formula  symmetry  theory  result
indium tin antimonide (InSnSb)  Cm, No. 8  r2SCAN+rVV10  In 5s partial density of states at the Fermi level per eV per In atom 0.094; In 5p partial density of states at the Fermi level per eV per In atom 0.25; Sn 5s partial density of states at the Fermi level per eV per Sn atom 0.061; Sn 5p partial density of states at the Fermi level per eV per Sn atom 0.33; Sb 5s partial density of states at the Fermi level per eV per Sb atom 0.047; Sb 5p partial density of states at the Fermi level per eV per Sb atom 0.32
calcium silver fluoride (Ca₂Ag₃F₈)  C2/m, No. 12  DFT (r2SCAN)  Ag 4d partial density of states at the Fermi level per eV per Ag atom 1.46; Ca 3d partial density of states at the Fermi level per eV per Ca atom 0.020; F 2p partial density of states at the Fermi level per eV per F atom 0.28
intermetallic ScHfPd₄  C2/m, No. 12  DFT (r2SCAN)  Sc 3d partial density of states at the Fermi level per eV per Sc atom 0.73; Hf 5d partial density of states at the Fermi level per eV per Hf atom 0.91; Pd 4d partial density of states at the Fermi level per eV per Pd atom 0.18
CsTe₂O₆  Fd-3m, No. 227  DFT (r2SCAN)  Te 5s partial density of states at the Fermi level per eV per Te atom 0.053; Te 5p partial density of states at the Fermi level per eV per Te atom 0.010; O 2p partial density of states at the Fermi level per eV per O atom 0.025
intermetallic Ti₂AgZn  P4/mmm, No. 123  DFT (r2SCAN)  Ti 3d partial density of states at the Fermi level per eV per Ti atom 0.91; Ag 4d partial density of states at the Fermi level per eV per Ag atom 0.078; Zn 3d partial density of states at the Fermi level per eV per Zn atom 0.019
PdAu2Bi2Sb2  C2/m  r2SCAN+rVV10  Pd 4d partial density of states at the Fermi level per eV per Pd atom 0.21; Au 5d partial density of states at the Fermi level per eV per Au atom 0.092; Bi 6s partial density of states at the Fermi level per eV per Bi atom 0.030; Bi 6p partial density of states at the Fermi level per eV per Bi atom 0.46; Sb 5s partial density of states at the Fermi level per eV per Sb atom 0.046; Sb 5p partial density of states at the Fermi level per eV per Sb atom 0.48
intermetallic DyZnTl  P6₃/mmc, No. 194  DFT (r2SCAN)  Dy 5d partial density of states at the Fermi level per eV per Dy atom 0.99; Zn 3d partial density of states at the Fermi level per eV per Zn atom 0.014; Tl 6s partial density of states at the Fermi level per eV per Tl atom 0.007; Tl 6p partial density of states at the Fermi level per eV per Tl atom 0.26
intermetallic Sr₂LaPt₉  R-3m, No. 166  DFT (r2SCAN)  Sr 4d partial density of states at the Fermi level per eV per Sr atom 0.17; La 5d partial density of states at the Fermi level per eV per La atom 0.30; La 4f partial density of states at the Fermi level per eV per La atom 0.059; Pt 5d partial density of states at the Fermi level per eV per Pt atom 0.60
intermetallic ScMg₃Zr₃  P6₃/m, No. 176  DFT (r2SCAN)  Sc 3d partial density of states at the Fermi level per eV per Sc atom 0.73; Zr 4d partial density of states at the Fermi level per eV per Zr atom 1.27
lanthanum silicide (La₂Si₃)  Cmcm, No. 63  DFT (r2SCAN)  La 5d partial density of states at the Fermi level per eV per La atom 0.68; La 4f partial density of states at the Fermi level per eV per La atom 0.12; Si 3p partial density of states at the Fermi level per eV per Si atom 0.28
intermetallic Ca₃AgAu  Pm, No. 6  DFT (r2SCAN)  Ca 3d partial density of states at the Fermi level per eV per Ca atom 0.50; Ag 4d partial density of states at the Fermi level per eV per Ag atom 0.021; Au 5d partial density of states at the Fermi level per eV per Au atom 0.030
intermetallic YScPt₂Ga₄  Amm2, No. 38  DFT (r2SCAN)  Y 4d partial density of states at the Fermi level per eV per Y atom 0.54; Sc 3d partial density of states at the Fermi level per eV per Sc atom 0.71; Pt 5d partial density of states at the Fermi level per eV per Pt atom 0.17; Ga 4s partial density of states at the Fermi level per eV per Ga atom 0.022; Ga 4p partial density of states at the Fermi level per eV per Ga atom 0.24
Sr3Ni6Si2P4  Immm  DFT (r2SCAN)  Sr 4d partial density of states at the Fermi level per eV per Sr atom 0.39; Ni 3d partial density of states at the Fermi level per eV per Ni atom 0.63; Si 3p partial density of states at the Fermi level per eV per Si atom 0.34; P 3p partial density of states at the Fermi level per eV per P atom 0.48
intermetallic SrRuIn₄  Pmma, No. 51  DFT (r2SCAN)  Sr 4d partial density of states at the Fermi level per eV per Sr atom 0.40; Ru 4d partial density of states at the Fermi level per eV per Ru atom 1.16; In 5s partial density of states at the Fermi level per eV per In atom 0.041; In 5p partial density of states at the Fermi level per eV per In atom 0.44
RbMo3Te3  P63/m  r2SCAN+rVV10  Mo 4d partial density of states at the Fermi level per eV per Mo atom 0.23; Te 5s partial density of states at the Fermi level per eV per Te atom 0.001; Te 5p partial density of states at the Fermi level per eV per Te atom 0.043
Pd4AuBi  C2/m  DFT (r2SCAN)  Pd 4d partial density of states at the Fermi level per eV per Pd atom 0.32; Au 5d partial density of states at the Fermi level per eV per Au atom 0.12; Bi 6s partial density of states at the Fermi level per eV per Bi atom 0.088; Bi 6p partial density of states at the Fermi level per eV per Bi atom 0.47